Computed values

Q: What does rev-vdW-DF2 give for substitutional Sc at the Ni site 4.2 Å below the Al/Ni-terminated NiAl(110) surface?
A: The Sc height above the topmost atoms of the clean surface is -4.01 Å, the displacement Δr of Sc from its nominal lattice site is 0.14 Å, the r(Sc–nearest Al) is 2.64 Å, the r(Sc–nearest Ni) is 2.73 Å, the net Bader charge of Sc is 1.11 e and the maximum atomic displacement d_max in the host is 0.32 Å.

Q: What does rev-vdW-DF2 give for Sc_Ir in the outermost atomic layer of Ir(111)?
A: The Sc height above the topmost atoms of the clean surface is 0.41 Å, the displacement Δr of Sc from its nominal lattice site is 0.41 Å, the r(Sc–nearest Ir) is 2.79 Å, the net Bader charge of Sc is 1.53 e and the maximum atomic displacement d_max in the host is 0.05 Å.

Q: What does rev-vdW-DF2 give for a single Sc_Si defect 4.5 Å beneath the Si-terminated CoSi2(111) surface?
A: The Sc height above the topmost atoms of the clean surface is -4.41 Å, the displacement Δr of Sc from its nominal lattice site is 0.13 Å, the r(Sc–nearest Co) is 2.44 Å, the r(Sc–nearest Si) is 2.74 Å, the net Bader charge of Sc is 1.32 e and the maximum atomic displacement d_max in the host is 0.31 Å.